## orthorhombic PdCd7 (Pmm2, #25)
GGA-PBE results
volume: 20.6 Å³ per atom